First-principles data

Calculations on tetragonal Fe5Ir4 (I4/mmm, No. 139) with GGA-PBEsol (remark: not the ground state) yield a second-order elastic constant C13 of 167.3 GPa, a second-order elastic constant C33 of 327.5 GPa, a second-order elastic constant C44 of 202.3 GPa, a largest on-site spin moment of 1.956 μ_B, a ν_H of 0.237 and an isotropic aggregate V_P of 5.308 km s⁻¹.
Calculations on trigonal U2SbN2 (P-3m1, No. 164) with GGA-PBEsol yield a second-order elastic constant C13 of 82.22 GPa, a second-order elastic constant C33 of 216.7 GPa, a second-order elastic constant C44 of 94.20 GPa, a ν_H of 0.278, an isotropic aggregate V_P of 4.511 km s⁻¹ and a transverse sound velocity v_t of the polycrystalline aggregate of 2.501 km s⁻¹.